Calculated properties

compound & space group & theory & remark & mixing energy relative to AgIn₂NiBi₂ and AgIn₂NiSb₂ in the F222 structure [meV/atom] \\
\hline
Ag2In4Ni2Bi3Sb & C2 & r²SCAN & doubtful: the cell and its end members may not have kept one structure & -4.839 \\